Co1 O5 Rh1 Sr2 (Cmc2₁, #36) by r2SCAN+U -> mean Bader effective charge Q_B of Sr 1.59 e, mean Bader effective charge Q_B of Co 1.55 e, mean Bader effective charge Q_B of Rh 1.26 e, mean Bader effective charge Q_B of O -1.20 e
Ca3Pt2Zn (Pnma) by r²SCAN -> mean Bader effective charge Q_B of Ca 1.35 e, mean Bader effective charge Q_B of Pt -1.96 e, mean Bader effective charge Q_B of Zn -0.14 e
Ga1 La1 Pt1 Y1 (Amm2, #38) by r²SCAN -> mean Bader effective charge Q_B of La 1.33 e, mean Bader effective charge Q_B of Y 1.63 e, mean Bader effective charge Q_B of Pt -1.96 e, mean Bader effective charge Q_B of Ga -1.01 e
Bi2 Se3 (P2₁/m, #11) by r2SCAN+rVV10 -> mean Bader effective charge Q_B of Bi 1.14 e, mean Bader effective charge Q_B of Se -0.76 e